Within r2SCAN, gamma-CaP2O6 (Cc) is found to have a Pugh's ductility index (B/G) of 1.93, a longitudinal wave velocity of 6.31 km/s, a transverse acoustic velocity of 3.49 km/s, a Debye velocity of 3.89 km/s, a Debye temperature of 491 K and a minimum lattice thermal conductivity of 1.3 W m⁻¹ K⁻¹.
Within r²SCAN+rVV10, Hg(NH2)Cl (Pmma) is found to have a bandgap pressure coefficient αP of 27.3 meV/GPa, a computed volume deformation potential of the band gap aV of -1.01 eV, a computed volume deformation potential of the minimum direct band gap of -1.66 eV and a bulk modulus B of 37.2 GPa.
Zn2Au10Sr (Fmmm, no. 69) was studied in r2SCAN, where its magnitude of e²qQ/h at the Zn site equals 10.1 MHz and its highest pure quadrupole resonance frequency of zinc equals 2.98 MHz.
Within r²SCAN+rVV10, InLaBa2Te4 (P2/m, no. 10) is found to have a bulk modulus K of 34 GPa.